Calculated properties

PBEsol ΔSCF on r²SCAN+rVV10 geometries predicts that a B atom (in B2H6; bonded to 3 H, and to O of the surface) of reacted B2H6 (rearranged) on fluorinated ZnO(10-10) (wurtzite) with F at 11.9 per nm² (adsorption density 0.75 nm⁻²) (remark: its lab check passed, but had no case like this; the surface is metastable, as it has a lower form; other products may be lower) has a binding energy E_b of the boron 1s level with respect to the vacuum level of the surface without adsorbates (calibrated to one measured line) of 196.66 eV.

PBEsol ΔSCF on r²SCAN+rVV10 geometries gives a B atom (bonded to 3 Cl, and to N of the surface) of intact adsorbed BCl3 on NH-terminated TiN(111) (1 ML of NH on the sites of the next N layer) (adsorption density 1.08 nm⁻²) (remark: its lab check passed, but had no case like this; an idealized termination) a B 1s binding energy (referenced to the Fermi level, calibrated to one measured line) of 192.51 eV.

HSE06 ΔSCF gives an added B atom (bonded to 1 O at 1.35 Å and 2 Si at 2.08 Å; 1.0 Å into the Si from the Si/SiO2 interface at the channel's lower face) at a Si dangling bond (backed by two Si and one O) with B in place of the Si (charge 0; 1.0 Å into the Si from the Si/SiO2 interface at the channel's lower face) in a stack of HfO2/SiO2 (La-doped) on Si(001) (remark: atoms' shifts narrowly missed their lab check; one small model of the interface) a B 1s BE (vs. Si VBM, calibrated to one measured peak) of 189.72 eV.

PBEsol ΔSCF on r²SCAN+rVV10 geometries predicts that a B atom (in BCl2; bonded to 2 Cl, and to Si of the surface) of the adsorbed product of the step Si-H* + BCl3 → Si-BCl2* + HCl on H/Si0.5Ge0.5(100)-(2×1) with two H per dimer, one on each atom (adsorption density 0.82 nm⁻²) (remark: its lab check passed, but had no case like this; one random arrangement of the alloy; the product may have lower forms; less sure, as electrons probably drifted into a level that the hole pulls down) has a binding energy E_b of the boron 1s level with respect to the vacuum level of the surface without adsorbates (calibrated to one measured line) of 195.77 eV.